First-principles data

At the LAK on r2SCAN geometries level, an O atom (bonded to 2 In and 1 Zn; 2.90 Å from the defect) at an O vacancy holding one H (charge -1; as H on metal; the missing O was bonded to 3 In; nearest metals In at 1.7 Å, In at 1.8 Å, In at 2.2 Å, Zn at 3.1 Å and In at 3.2 Å) in am-InGaZnO$_{4}$ (remark: such values missed their lab check; a learned potential made the glass; it may ionize in a larger cell; metals trap two of the electrons, and in HSE06 such forms are almost never as stable as charge +1) shows a ¹⁷O QCC (C_Q) of 3.30 MHz.
According to r2SCAN, an O atom (bonded to 1 In and 3 Ga; to 1 In and 2 Ga without the defect; 2.80 Å from the defect) at an O vacancy holding one H (charge -1; as H on metal; the missing O was bonded to 1 In and 2 Ga; nearest metals Ga at 1.6 Å, In at 1.7 Å, Ga at 2.1 Å, Ga at 3.2 Å and Ga at 3.8 Å) in amorphous In-Ga-O with In:Ga = 1:2 (remark: such values missed their lab check; a learned potential made the glass; metals trap two of the electrons, and in HSE06 such forms are almost never as stable as charge +1) has a ¹⁷O QCC (C_Q) of 2.91 MHz and an EFG tensor asymmetry of 0.25.
According to HSE06 on r2SCAN geometries, an O atom (bonded to 2 In and 2 Zn; 3.99 Å from the defect) at an O vacancy (charge +2; the missing O was bonded to 1 In, 2 Ga and 1 Zn; nearest metals Zn at 2.2 Å, Ga at 2.3 Å, Ga at 2.3 Å, In at 2.5 Å and Ga at 3.3 Å) in a-In–Ga–Zn–O with cation ratio In:Ga:Zn = 2:3:1 (remark: such values missed their lab check; a learned potential made the glass; includes a lasting rearrangement of the glass) has a ¹⁷O QCC (C_Q) of 1.06 MHz.
At the r2SCAN level, an O atom (bonded to 1 In, 1 Ga and 2 Zn; to 1 In, 1 Ga and 1 Zn without the defect; 2.98 Å from the defect) at an O vacancy (charge +2; the missing O was bonded to 1 Ga and 2 Zn; nearest metals Zn at 2.3 Å, Zn at 2.4 Å, Zn at 2.9 Å, Ga at 3.0 Å and Ga at 3.1 Å) in a-In–Ga–Zn–O with cation ratio In:Ga:Zn = 1:3:6 (remark: such values missed their lab check; a learned potential made the glass; includes a lasting rearrangement of the glass; the sign means little, as η is near 1) shows a ¹⁷O QCC (C_Q) of 3.32 MHz and an EFG tensor asymmetry of 0.98.